DFT results

[DFT (r2SCAN)] InCrBF6 (P1): maximum atom-resolved spin moment = 3.669 Bohr magnetons, optical transition energy (median) = 6.838 eV
[r2SCAN+rVV10] CrTe2I (C2/m), freestanding sheet, layer count 1: maximum atom-resolved spin moment = 3.326 Bohr magnetons
[vdW-DF2] MoGaO4 (I41md): maximum atom-resolved spin moment = 0.834 Bohr magnetons
[r2SCAN+rVV10] Rb2NaMnO4 (P21/m), (010) slab, 5.9-Å-thick slab: maximum atom-resolved spin moment = 1.531 Bohr magnetons
[TM] Ti2BrI5 (Amm2): maximum atom-resolved spin moment = 0.448 Bohr magnetons
[hybrid DFT (HSE06)] lithium hydrogen selenide (Cc), As_Se defect, 1-in-24 replacement (remark: doubtful: the result may have an error that comes from the set-up or the analysis): maximum atom-resolved spin moment = 0.101 Bohr magnetons
[DFT (PBEsol)] plutonium oxychloride (P4/nmm), (100) slab, 7.9-Å-thick slab: maximum atom-resolved spin moment = 4.296 Bohr magnetons
[DFT (r2SCAN)] Sr2Fe2OSe2F2 (I4/mmm): maximum atom-resolved spin moment = 3.435 Bohr magnetons
[HISS] LaMnSbO6 (P312), (11-20) slab, 7.7-Å-thick slab: maximum atom-resolved spin moment = 2.779 Bohr magnetons
[r2SCAN+rVV10] KFeAgF6 (C2), V_F^× defect (site 3 of 3), 27-atom host supercell: maximum atom-resolved spin moment = 4.101 Bohr magnetons
[HISS] BaOsF6 (R-3m), (11-20) slab, 7.5-Å-thick slab: maximum atom-resolved spin moment = 1.252 Bohr magnetons
[DFT-LDA] Rb2CoS2 (Ibam) (remark: not the ground state): maximum atom-resolved spin moment = 2.263 Bohr magnetons